First-principles data

PET-OMAD-S+D3(BJ) (machine-learned potential) gives HgCu2GeSe2Te2 in Amm2, No. 38 (uniaxially strained by +1.2% along [100]) a volume of 24.5 Å³/atom.